Computed values

## Sr2LuWO6 [C2/m, monoclinic]
r2SCAN results
shortest center-to-vertex distance in the Lu coordination polyhedron: 2.176 Å
longest center-to-vertex distance in the Lu coordination polyhedron: 2.181 Å